Simulation summary

When a Cl atom (bonded to Al, and to Al of the surface) of intact adsorbed AlMe2Cl on AlN(0001) with 3/4 ML of F (1 ML = one per top-layer Al atom) (coverage 1.00 per nm²) is calculated with r2SCAN ΔSCF on r2SCAN+rVV10 geometries (remark: its lab check passed, but had no case like this; the slab has an unscreened polarization field; the slab's own field lowers the top's lines by roughly 0.55 eV against the substrate's; at best metastable, as a reacted form is lower; a bond of the surface opens), the Cl 2p3/2 core ionization energy (relative to the vacuum level of the surface with no adsorbate, calibrated using one experimental peak) is 206.22 eV.
We ran HSE06 ΔSCF on r2SCAN+rVV10 geometries on a Cl atom (in C2H5Cl3W; bonded to W; accepting an H bond from O; one of 3 alike) of the adsorbed product of the step O-WCl4* + BEt3 → O-WEtCl3* + BEt2Cl (earlier: WCl5 binds at O-H and loses Cl as HCl) on silanol-terminated SiO2 (α-cristobalite, (101) face) with 4.9 single ≡Si–OH sites per nm² (coverage 0.61 per nm²) (remark: its lab check passed, but had no case like this; the product may have lower forms) and found that its Cl 2p3/2 core ionization energy (relative to the vacuum level of the surface with no adsorbate, calibrated using one experimental peak) is 204.82 eV.
We ran PBEsol ΔSCF on r2SCAN+rVV10 geometries on a Cl atom (bonded to Ti, and to Hf of the surface) of intact adsorbed TiCl4 on amorphous HfO2 with 6.7 F atoms/nm² (coverage 0.84 per nm²) (remark: its lab check passed, but had no case like this; one small patch, and a learned potential made the glass; the surface is metastable, as it has a lower form; a bond of the surface opens) and found that its Cl 2p3/2 core ionization energy (relative to the vacuum level of the surface with no adsorbate, calibrated using one experimental peak) is 204.30 eV.
We ran PBEsol ΔSCF on r2SCAN+rVV10 geometries on a Cl atom (bonded to Si, and to Zr of the surface; Cl-Si 2.20 Å, Cl-surface Zr 2.71 Å) of intact adsorbed SiHCl3 on bare monoclinic ZrO2(-111) (coverage 0.75 per nm²) (remark: its lab check passed, but had no case like this; at best metastable, as a reacted form is lower) and found that its Cl 2p3/2 core ionization energy (relative to the vacuum level of the surface with no adsorbate, calibrated using one experimental peak) is 204.52 eV.